crystal; symmetry; system; theory; remark; result
Nb₂SiC; #194; spin-orbit: if heavy; r2SCAN with the coupling to phonons; -; linear specific heat coefficient γel (r2SCAN, incl. any SOC correction) 3.78 mJ/(mol K²)
Sn2TeSe; P21/c; temperature: 300; r2SCAN+rVV10; -; c-axis phonon thermal conductivity κph at room temperature (Boltzmann transport equation, r²SCAN meta-GGA) 1.18 W/(m K)
Mg3GaN3; R3m; -; r2SCAN; -; total magnetic moment per atom 0.00 μB/atom
CsXeF5; Pnma; (102) surface; r2SCAN+rVV10; -; surface energy σ 0.41 J m⁻²
Sr₂ZrNbO₆; #12; -; r2SCAN; -; ΔE vs. competing phases 33 meV/atom
thallium indium selenide(210) surface; #227; -; r2SCAN; -; surface energy σ 0.28 J m⁻²
BiMn₂O₅; #55; -; r2SCAN+U; -; "site magnetic moment (max.) 3.30 Bohr magnetons; saturation magnetization 0.00 T; energetic preference for ferromagnetism over the lowest-lying alternative ordering -3 meV per magnetic atom"
Na₂SnGeBr₆(20-25) surface; #146; -; r2SCAN+rVV10; -; surface energy σ 0.23 J m⁻²
Tc₇Ni; #164; -; r2SCAN; -; "crystal density 11.23 g/cc; ΔE vs. competing phases 39 meV/atom; density of states at the Fermi energy 0.78 per eV per atom"
Ra₄SnBi; #123; -; r2SCAN; -; "crystal density 6.33 g/cc; energy of cohesion 2.62 eV/atom; density of states at the Fermi energy 0.278 per eV per atom"
Tl₄SnTe₃; #140; -; r2SCAN+rVV10; -; total magnetic moment per atom 0.00 μB/atom
Hf₂₄N₂₃; #157; -; r2SCAN; -; bulk modulus B0 270 GPa
Gd₃O₃N; #162; -; HSE06; -; computed E_gap 1.57 eV
KBaAu₄(0001) surface; #191; -; r2SCAN; -; work function Φ 1.70 eV
Nd₂BiO; #129; -; r2SCAN; -; volume per atom 25.0 Å^3/atom
Na₂NiTiO₄; #10; -; r2SCAN; without LO-TO splitting; ω_max(Γ) 617 cm^-1
Ag₂PtO₃; #8; temperature: 900, bands: hse06, carriers: electrons, doping: 19; perturbation theory (r2SCAN); -; ε_inf specified in the AMSET settings 9.5
Sr₃Au₂Al₂O₅; #199; -; r2SCAN; -; total magnetic moment per atom 0.00 μB/atom
Li₂PbSnBi₄Sb₂; #160; -; r2SCAN+rVV10; -; "crystal density 7.73 g/cc; ΔE vs. competing phases 19 meV/atom; energy of cohesion 2.75 eV/atom; density of states at the Fermi energy 0.06 per eV per atom"
ordered Ta₀.₂₅Nb₀.₇₅S₂; #187; -; r2SCAN; -; "principal plasma energy ratio ħω_p,mid/ħω_p,max 1; flat-surface absorptance averaged over the solar spectrum 70 %; −ε1/ε2 at 1064 nm 0.00; optical reflectance for 1064 nm light 22 %; variation of reflectance R with polarisation at 1064 nm 11 points"
ordered Hf₀.₇₅Ti₀.₂₅N(100) surface; #221; -; PBEsol; -; surface energy σ 1.63 J m⁻²
Rh3VO6; R3; temperature: 300; Boltzmann equation in r2SCAN+U; -; "mean phonon Γ/ω at room temperature (r2SCAN+U BTE) 0.61 %; coherence fraction κC/κL at room temperature (r2SCAN+U, BTE) 0.35 %"
LiTi₃S₄(10-12) surface; #164; -; r2SCAN; -; surface energy σ 0.78 J m⁻²
Be₂Si₂C₃; #160; -; HSE06; -; "computed lowest direct bandgap 4.57 eV; crystal density 2.91 g/cc; ΔE vs. competing phases 137 meV/atom"
Y₂NBr₂(0001) surface; #164; -; r2SCAN; -; surface energy σ 0.03 J m⁻²
MnNi₄Al₂Si; #166; -; r2SCAN; -; total magnetic moment per atom 0.00 μB/atom
CdZnSi₂As₄; #82; -; r2SCAN; -; volume per atom 22.7 Å^3/atom
BaLa₃SbSi₃O₁₃; #4; -; r2SCAN; -; volume per atom 14.7 Å^3/atom
rhombohedral elemental antimony; -; -; Meep, on r2SCAN+rVV10; -; "extinction ratio of the wire grid at 193 nm 7.7 dB; pass-axis transmittance of the wire grid at 193 nm 25 %"
HfGe₄S₆(101) surface; #2; -; r2SCAN+rVV10; -; surface energy σ 0.28 J m⁻²
Ni₂PdSn₄; #12; -; r2SCAN; -; heat of formation -0.26 eV/atom
CsSn3Sb3; Pnma; temperature: 300; r2SCAN; -; c-axis phonon thermal conductivity κph at room temperature (Boltzmann transport equation, r²SCAN meta-GGA) 0.20 W/(m K)